Q: What does HSE06 on r²SCAN geometries give for a Zn atom (bonded to 4 O; 2.60 Å from the defect) at interstitial H (charge -1; as a hydroxyl; nearest metals Zn at 2.5 Å, In at 2.5 Å, Zn at 2.5 Å, In at 2.6 Å and Zn at 2.6 Å) in amorphous InGaZnO4 (cooled at 3 K/ps) (remark: such values missed their lab check; a learned potential made the glass; it may ionize in a larger cell; metals trap two of the electrons, and in HSE06 such forms are almost never as stable as charge +1; includes a lasting rearrangement of the glass)?
A: The quadrupole coupling C_Q of ⁶⁷Zn is -17.3 MHz.

Q: What does r2SCAN meta-GGA give for a Zn atom (bonded to 5 O; 3.36 Å from the defect) at an O vacancy (charge +2; the missing O was bonded to 4 Zn; nearest metals Zn at 1.9 Å, Zn at 2.0 Å, Zn at 2.3 Å, Zn at 2.4 Å and Ga at 2.9 Å) in Ga-Zn-O in the amorphous phase (Ga:Zn at. ratio 1:5) (remark: such values missed their lab check; a learned potential made the glass)?
A: The quadrupole coupling C_Q of ⁶⁷Zn is 17.3 MHz and the field-gradient asymmetry η is 0.63.

Task: estimate the HSE06 on r²SCAN geometries result for a Zn atom (bonded to 4 O; 1.94 Å from the defect) at an O vacancy holding one H (charge +1; as H on metal; the missing O was bonded to 2 In and 2 Zn; nearest metals Zn at 1.9 Å, In at 2.0 Å, Zn at 2.3 Å, In at 2.4 Å and Zn at 3.3 Å) in amorphous In-Zn oxide (In:Zn = 1:2) (remark: such values missed their lab check; a learned potential made the glass).
Answer: quadrupole coupling C_Q of ⁶⁷Zn 31.4 MHz

Task: estimate the LAK on r²SCAN geometries result for a Zn atom (bonded to 4 O; 3.17 Å from the defect) at an O vacancy with two H 3.4 and 5.8 Å away (charge +2; as one H on metal and a hydroxyl; the missing O was bonded to 2 Ga and 1 Zn; the metals nearest to the vacant site are Ga at 1.7 Å, Ga at 2.0 Å, Zn at 2.2 Å, Ga at 3.3 Å and Zn at 3.4 Å) in Ga-Zn-O in the amorphous phase (Ga:Zn at. ratio 2:1) (remark: such values missed their lab check; a learned potential made the glass; includes a lasting rearrangement of the glass; the sign means little, as η is near 1).
Answer: quadrupole coupling C_Q of ⁶⁷Zn -29.6 MHz

Q: What does LAK on r²SCAN geometries give for a Zn atom (bonded to 4 O; 2.13 Å from the defect) at an O vacancy with one H 2.5 Å away (charge -1; as H on metal; the missing O was bonded to 1 In and 3 Zn; the metals nearest to the vacant site are Zn at 1.5 Å, Zn at 1.7 Å, In at 2.1 Å, Zn at 2.1 Å and Zn at 3.1 Å) in In-Zn-O in the amorphous phase (In:Zn at. ratio 1:3) (remark: such values missed their lab check; a learned potential made the glass; it may ionize in a larger cell; metals trap two of the electrons, and in HSE06 such forms are almost never as stable as charge +1)?
A: The quadrupole coupling C_Q of ⁶⁷Zn is 21.1 MHz.

Q: What does LAK on r²SCAN geometries give for a Zn atom (bonded to 4 O at 1.93 to 2.14 Å) in In-Zn-O in the amorphous phase (In:Zn at. ratio 1:5) (quenched, defect-free, sample ID 5) (remark: such values missed their lab check; a learned potential made the glass)?
A: The quadrupole coupling C_Q of ⁶⁷Zn is 31.6 MHz.

Q: What does HSE06 on r²SCAN geometries give for a Zn atom (bonded to 4 O; 3.57 Å from the defect) at interstitial H (charge -1; as a hydroxyl; nearest metals Zn at 2.2 Å, Zn at 2.3 Å, Ga at 2.4 Å, Ga at 2.5 Å and Zn at 2.6 Å) in Ga-Zn-O in the amorphous phase (Ga:Zn at. ratio 1:1) (remark: such values missed their lab check; a learned potential made the glass; metals trap two of the electrons; includes a lasting rearrangement of the glass)?
A: The quadrupole coupling C_Q of ⁶⁷Zn is 41.4 MHz.

Task: estimate the r2SCAN meta-GGA result for a Zn atom (bonded to 4 O; 3.52 Å from the defect) at an O vacancy holding two H (charge +2; as one H on metal and a hydroxyl; the missing O was bonded to 1 Ga and 3 Zn; nearest metals Ga at 1.7 Å, Zn at 2.1 Å, Zn at 2.3 Å, Zn at 2.9 Å and Ga at 3.4 Å) in amorphous Ga-Zn oxide (Ga:Zn = 1:2) (remark: such values missed their lab check; a learned potential made the glass).
Answer: quadrupole coupling C_Q of ⁶⁷Zn -26.9 MHz and field-gradient asymmetry η 0.87